Q: What does DFT-r2SCAN give for the Th-Ni compound Th₇Ni₃ in #186?
A: The plasma frequency is 2.19 eV, the rms Fermi velocity is 2.08 ×10⁵ m/s, the resistivity times mean free path is 23.2 ×10⁻¹⁶ Ω m², the lowest plasma frequency is 2.09 eV, the highest plasma frequency is 2.23 eV and the resistivity times mean free path along best axis is 22.1 ×10⁻¹⁶ Ω m².

Task: estimate the r2SCAN+U result for cerium rhenium bromide (Ce₄ReBr₅) in #12.
Answer: plasma frequency 1.29 eV, rms Fermi velocity 2.49 ×10⁵ m/s, resistivity times mean free path 80.5 ×10⁻¹⁶ Ω m², lowest plasma frequency 0.24 eV, highest plasma frequency 2.03 eV and resistivity times mean free path along best axis 34.7 ×10⁻¹⁶ Ω m²

Q: What does DFT-r2SCAN give for the Mg-Rh-Al compound Mg₂RhAl₆ in #164?
A: The plasma frequency is 4.84 eV, the rms Fermi velocity is 7.13 ×10⁵ m/s, the resistivity times mean free path is 16.1 ×10⁻¹⁶ Ω m², the lowest plasma frequency is 4.21 eV, the highest plasma frequency is 5.12 eV and the resistivity times mean free path along best axis is 14.5 ×10⁻¹⁶ Ω m².

Q: What does DFT-r2SCAN give for orthorhombic nickel germanide?
A: The plasma frequency is 5.14 eV, the rms Fermi velocity is 6.95 ×10⁵ m/s, the resistivity times mean free path is 13.4 ×10⁻¹⁶ Ω m², the lowest plasma frequency is 4.69 eV, the highest plasma frequency is 5.49 eV and the resistivity times mean free path along best axis is 11.9 ×10⁻¹⁶ Ω m².

Q: What does DFT-r2SCAN give for strontium iridium silicide (SrIr₄Si₂) in #136?
A: The plasma frequency is 3.22 eV, the rms Fermi velocity is 4.13 ×10⁵ m/s, the resistivity times mean free path is 21.3 ×10⁻¹⁶ Ω m², the lowest plasma frequency is 2.88 eV, the highest plasma frequency is 3.82 eV and the resistivity times mean free path along best axis is 15.0 ×10⁻¹⁶ Ω m².

Task: estimate the DFT-r2SCAN result for calcium hafnium zirconium arsenide (Ca₃HfZr₂As₆) in #12.
Answer: plasma frequency 2.08 eV, rms Fermi velocity 5.81 ×10⁵ m/s, resistivity times mean free path 67.4 ×10⁻¹⁶ Ω m², lowest plasma frequency 1.80 eV, highest plasma frequency 2.21 eV and resistivity times mean free path along best axis 60.7 ×10⁻¹⁶ Ω m²

Q: What does DFT-r2SCAN give for the Fe-Ni-Cu compound FeNiCu₂ in #160?
A: The plasma frequency is 5.53 eV, the rms Fermi velocity is 4.77 ×10⁵ m/s, the resistivity times mean free path is 8.60 ×10⁻¹⁶ Ω m², the lowest plasma frequency is 3.42 eV, the highest plasma frequency is 6.32 eV and the resistivity times mean free path along best axis is 6.86 ×10⁻¹⁶ Ω m².

In the lab, CuSe2 (phase not stated) shows a plasma energy of 5.4 eV (approximate, free-carrier part with interband transitions removed, reflectivity Drude-oscillator fit).
Q: What does DFT-r2SCAN give for copper diselenide (CuSe₂) in #194?
A: The plasma frequency is 4.38 eV, the rms Fermi velocity is 5.71 ×10⁵ m/s, the resistivity times mean free path is 15.3 ×10⁻¹⁶ Ω m², the lowest plasma frequency is 3.97 eV, the highest plasma frequency is 5.11 eV and the resistivity times mean free path along best axis is 11.7 ×10⁻¹⁶ Ω m².